Within DFT-r2SCAN, a neutral Y vacancy defect in Y4ScRu5 in P4/mmm, tetragonal (2g position, fractional coordinates 0, 0, 0.19, Y-rich chemical potential) (remark: ends as Ru on Y's site beside a vacancy of Ru) is found to have an E_f of 1.80 eV.